[r2SCAN+U] Ca2TaMoO6 (No. 11): stiffness coefficient c46 = 0.2 GPa